trigonal Hf₂Zr₃CrN₆ (P3̄m1, trigonal) was studied in DFT-r2SCAN, where its DOS near EF (about ±0.4 eV) equals 0.310 states/eV per atom, its spin polarization near the Fermi level equals -8.28 % and its highest spin moment of any atom equals 2.229 Bohr magnetons.
Within B1WC, monoclinic Ga₄Al₃N₅P₂ (Cm, monoclinic) (remark: doubtful) is found to have a calculated max. energy gap near EF of 0.345 eV and a calculated gap between the highest occupied and lowest unoccupied levels of 0.345 eV.